Simulation summary

compound; space group; functional; remark; result
AlIn3Sb4; P-43m; r²SCAN+rVV10; -; "field gradient Vzz (In) 2.03 ×10²¹ V/m²; field gradient's asymmetry (In) 0.00; quadrupole coupling size (In) 38.0 MHz; highest NQR line (In) 6.33 MHz; field gradient Vzz (Al) 0.00 ×10²¹ V/m²; field gradient Vzz (Sb) -2.56 ×10²¹ V/m²"
AuLa4Rh; P4/mcc; r²SCAN; metallic, and in good metals electrons carry most of the heat; "bulk over shear modulus 6.81; longitudinal sound speed 2.72 km/s; transverse sound speed 0.95 km/s; mean sound speed 1.09 km/s; Debye temperature 104 K; minimum lattice thermal conductivity 0.27 W/(m K)"
PbSmInBr6; P-31c; r²SCAN+rVV10; -; "hole mass (in the ab plane) 1.0 m_e; hole mass (along c) 5.7 m_e"
V3TeI4Br3; P1; HSE; -; "sizes of the largest moments within atomic spheres (V) 2.01 μB; sizes of the largest moments within atomic spheres (Te) 0.15 μB"
CeOsSi; P4/nmm; r²SCAN; -; "electrons per atom (filled shells, Si 3p) 2.7; band centre from the Fermi level (filled shells, Si 3p) -3.38 eV"
Na2NiRh2S6; C2/m; r²SCAN; -; "hole mass (along b) 1.8 m_e; hole mass (at 2° from a) 1.9 m_e; hole mass (at 2° from the normal to the ab plane) 3.8 m_e"
F5ScSn; C2/c; r²SCAN; -; "mean Bader charge (Sc) 2.27 e; mean Bader charge (Sn) 1.65 e; mean Bader charge (F) -0.78 e"
AsNi3Zn2; R-3m; r²SCAN; -; states at the Fermi level 0.60 per eV per atom